Calculations on wurtzite aluminum arsenide(10-10) surface (6.9 Å thick layer) with RPBE (remark: doubtful: it includes the strain energy of another functional's geometry) yield a surface energy σ of 0.51 J/m2.
With PBE+D3(BJ), we obtain for NbW3Se8 [Pmm2] a lattice parameter a of 3.317 angstrom, a b-axis length of 12.65 angstrom and a lattice constant c of 5.746 angstrom.
Calculations on the (110) surface of CsCl-type LiAg [Pm-3m] (6.7 Å film) with SevenNet-0 (machine-learned potential) yield a surface energy σ of 0.54 J/m2.
With PBEsol, we obtain for Ge7C [P3m1] (remark: without LO-TO splitting) a maximum zone-center phonon frequency (no LO-TO splitting) of 614 cm-1.
With GFN1-xTB (tight binding), we obtain for Ta_Mo in TiMoSe4 [P-6m2] (substituted fraction x = 1/4) (remark: doubtful: it relaxed to a cell whose proportions differ from the given one's by over 8%) a density of states within about 0.4 eV of the Fermi energy of 0.743 states/eV per atom.
With RPBE, we obtain for B_Sn (next to 1 C) in Sn2CGe [Cm] (substituted fraction x = 1/18) a density of states within about 0.4 eV of the Fermi energy of 0.159 states/eV per atom.
With PET-OMAD-S (machine-learned potential), we obtain for neutral V_N in B1 zirconium mononitride (32-atom supercell, Zr-rich conditions) an E_f of -0.74 eV.
With PBEsol, we obtain for SnGe4Si(100) surface [Imm2] (film thickness: 4.1 Å, termination: H) an excess energy per unit surface area vs. the bulk and free H2 molecules of 0.325 J/m2.
Calculations on TiGeO4(010) surface [Cmmm] (12.9 Å thick layer) with SevenNet-0 (machine-learned potential) yield a surface energy σ of 0.65 J/m2.
With PBEsol, we obtain for neutral V_Se (site 1 of 3) in γ-diindium triselenide (supercell of 30 atoms) a mean outward relaxation of the nearest neighbours around the defect of -0.157 angstrom and a maximum host-atom displacement of 0.736 angstrom.
With PBEsol, we obtain for CoFe(001) surface [Imma] (15.9 Å thick layer) a density of states within about 0.2 eV of the Fermi energy of 0.777 states/eV per atom, a spin polarization near E_F of -55.14 % and a maximum spin magnetic moment on a single atom of 2.816 Bohr magnetons.
Calculations on Al2PSb(11-20) surface [P3m1] (6.1 Å thick layer) with HSE06@PBE yield an ionization energy of 5.42 eV.
Calculations on As substituting for Se in PbSnSSe [P3m1] (1 in 9) with rev-vdW-DF2 yield a lattice parameter a of 4.096 angstrom, a lattice constant c of 7.585 angstrom, an average distance from the dopant site to its 3 nearest neighbors of 2.812 angstrom and a ΔV/V (per-atom volumes) of -1.549 %.
Calculations on Y3Sc2InN6 [P2/m] with HSE06 yield a calculated largest gap near E_F of 1.567 eV and a calculated energy separation between the highest filled and lowest empty states of 1.567 eV.
With PBEsol, we obtain for TiGeCSi [P3m1] a lattice parameter a of 3.626 angstrom, a lattice constant c of 5.521 angstrom, a density of 4.242 g/cm3, an average nearest-neighbor distance of 2.056 angstrom and a closest atom–atom distance of 1.869 angstrom.
Calculations on Ba2Te3(110) surface [I41md] (7.0 Å thick layer) with PBE yield an ionization energy of 4.16 eV.